DFT results

iridium silicide (Ir₃Si₄) [No. 166] by r²SCAN -> ΔHf -0.6 eV/atom
AsIn₃PSb [No. 6] by r²SCAN -> ΔHf -0.3 eV/atom
Ge₂SrTe₃ [No. 164] by PBEsol -> ΔHf -0.6 eV/atom
Pb4ZnSeTe4 [R3m] by mBEEF (remark: doubtful: it includes the strain energy of another functional's geometry) -> ΔHf -0.3 eV/atom
terbium zirconium phosphide (Tb₃ZrP₄) [No. 65] by PBEsol -> ΔHf -1.6 eV/atom
SnC2N2O2 [P-1] by r²SCAN+rVV10 -> ΔHf -0.5 eV/atom
Cu₂O₂SnTe [No. 44] by r²SCAN -> ΔHf -0.4 eV/atom
La2STeH2 [P-3m1] by PBEsol+D3(BJ) (remark: doubtful: it includes the strain energy of another functional's geometry) -> ΔHf -1.6 eV/atom
AsIn₂P [No. 166] by optB88-vdW -> ΔHf -0.1 eV/atom
La3Tl4Sn2 [C2/m] by WC (remark: doubtful: it includes the strain energy of another functional's geometry) -> ΔHf -0.5 eV/atom
CaLa₂O₆Si [No. 148] by RPA@r²SCAN -> ΔHf -3.4 eV/atom
hafnium palladium cobalt silicide (HfPd₂CoSi₄) [No. 6] by r²SCAN -> ΔHf -0.4 eV/atom